First-principles data

Formula & Space group & System & Method & Remark & ⁷³Ge isotropic HF parameter a [MHz] & ⁷³Ge dipolar hyperfine constant T (A∥ = a$_{iso}$ + 2T) [MHz] \\
\hline
diamond-cubic Ge & Fd-3m & Ga on Ge's site next to a vacancy of Ge, at the measured lattice, charge 0, spin 1/2, about Cs symmetry, nucleus: Ge with 4 Ge at 2.45 to 2.46 Å, 6.29 Å from the atom with the most spin, mean of 2 alike & DD-PBE0 on HSE06 geometries & sensitive to the k-mesh; rough, as it's sensitive to the k-mesh; the isotropic part lacks core polarization & -6.97 & -0.88 \\